According to DFT (r2SCAN), the Σ17(334)[1-10] symmetric tilt interface in a bicrystal of fcc Ir has a smallest distance between two Ir atoms of 2.55 Å.